DFT results

formula & functional & remark & result \\
\hline
Si diffusion along the Σ11 (113)[1-10] symmetric tilt grain boundary in fcc Cu & r²SCAN & this method missed its lab check & relative stability of substitutional Si (energy above the lowest-energy Si state there) 0.00 eV; energy of the Si–vacancy pair on the Cu lattice sites above the Si ground-state configuration there 0.88 eV; excess energy of interstitial or interstitialcy Si over the most favorable Si state there 1.41 eV \\
Si diffusion along the Σ7 (321)[-111] symmetric tilt grain boundary in fcc Rh & PBEsol & the same calculation in r2SCAN missed its lab check & relative stability of substitutional Si (energy above the lowest-energy Si state there) 0.00 eV; energy of the Si–vacancy pair on the Rh lattice sites above the Si ground-state configuration there 0.88 eV; excess energy of interstitial or interstitialcy Si over the most favorable Si state there 0.40 eV \\
Si diffusion along the bcc W Σ3[1-10](112) STGB & RPBE & the same calculation in r2SCAN missed its lab check & relative stability of substitutional Si (energy above the lowest-energy Si state there) 0.00 eV; energy of the Si–vacancy pair on the W lattice sites above the Si ground-state configuration there 2.48 eV \\
diffusion of silicon along a Σ7 (321)[-111] symmetrical tilt grain boundary in face-centered cubic aluminum & r²SCAN & this method missed its lab check & relative stability of substitutional Si (energy above the lowest-energy Si state there) 0.00 eV; energy of the Si–vacancy pair on the Al lattice sites above the Si ground-state configuration there 0.33 eV; excess energy of interstitial or interstitialcy Si over the most favorable Si state there 0.25 eV \\